First-principles data

[r2SCAN on HSE06 geometries] MgO [Fm-3m], N on O's site next to Na on Mg's site, charge +1, spin 1/2, about Cs symmetry, nucleus: Mg with 6 O at 2.04 to 2.26 Å, 3.01 Å from the atom with the most spin, mean of 2 alike (remark: this charge is never the stable one; the isotropic part lacks core polarization): A_iso(²⁵Mg) = -1.88 MHz, ²⁵Mg axial hyperfine parameter b (A∥ = a + 2b) = -0.34 MHz
[TASK] arsenic vacancy (V_As) close to the interface of gallium-terminated GaAs(001) with Al₂O₃, site 4.7 Å inside GaAs from interface 1, where the upper (001) face of GaAs, terminated by cations, meets Al₂O₃, with 4 Ga nearest neighbours (remark: one site in one model; shallow levels aren't counted; the defect moves or rebonds away from this site): equilibrium charge state with E_F = E_VBM of GaAs = 1 e, equilibrium charge state with E_F at the conduction band edge of GaAs = -3 e